First-principles data

PET-MAD-S 1.6 (machine-learned potential) run on ordered Sn0.25Ge0.75 (Pmm2, No. 25), (110) face, 3.5 Å film, hydrogen-capped finished: surface energy γ relative to the bulk crystal and gas-phase H2 = 0.539 J/m²
DFT (r2SCAN) run on ordered Si0.5Ge0.25Sn0.25 (Fmm2, No. 42), (010) face, 4.8 Å film, hydrogen-capped finished: surface energy γ relative to the bulk crystal and gas-phase H2 = 0.298 J/m²
DFT (PBEsol) run on Sn3GeSi2 (Cm, No. 8), (010) face, 8.5 Å film, hydrogen-capped finished: surface energy γ relative to the bulk crystal and gas-phase H2 = 0.281 J/m²
BLYP run on GeSi5 (P2/c, No. 13), (010) face, 10.9 Å film, hydrogen-capped (remark: doubtful: it includes the strain energy of another functional's geometry) finished: surface energy γ relative to the bulk crystal and gas-phase H2 = 0.450 J/m²
DFT (r2SCAN) run on germanium (P4_2/mnm, No. 136), (101) face, 9.7 Å film, hydrogen-capped finished: surface energy γ relative to the bulk crystal and gas-phase H2 = 0.262 J/m²
DFT (PBEsol) run on Sn2SiGe3 (I-4m2, No. 119), (100) face, 4.2 Å film, hydrogen-capped finished: surface energy γ relative to the bulk crystal and gas-phase H2 = 0.327 J/m²
DFT-LDA run on ordered Si0.5Sn0.5 (I2_13, No. 199), (001) face, 3.6 Å film, hydrogen-capped (remark: doubtful: it includes the strain energy of another functional's geometry) finished: surface energy γ relative to the bulk crystal and gas-phase H2 = 0.009 J/m²
DFT-LDA run on ordered Sn0.5Ge0.5 (P6_3mc, No. 186), (10-10) face, 3.7 Å film, hydrogen-capped (remark: doubtful: it includes the strain energy of another functional's geometry) finished: surface energy γ relative to the bulk crystal and gas-phase H2 = 0.303 J/m²
revTPSS run on Si (P21/m), (100) surface, 14.2 Å film, hydrogen-capped (remark: doubtful: it includes the strain energy of another functional's geometry) finished: surface energy γ relative to the bulk crystal and gas-phase H2 = 0.060 J/m²
DFT (r2SCAN) run on Ge3Si (I-42d), (110) surface, 4.0 Å film, hydrogen-capped finished: surface energy γ relative to the bulk crystal and gas-phase H2 = 0.271 J/m²
DFT-LDA run on Sn2Si5 (C2/m, No. 12), (001) face, 9.2 Å film, hydrogen-capped (remark: doubtful: it includes the strain energy of another functional's geometry) finished: surface energy γ relative to the bulk crystal and gas-phase H2 = 0.352 J/m²
hybrid DFT (HSE06) run on Ge3Si2C (I-4m2, No. 119), (100) face, 5.5 Å film, hydrogen-capped (remark: doubtful: it includes the strain energy of another functional's geometry) finished: surface energy γ relative to the bulk crystal and gas-phase H2 = -0.242 J/m²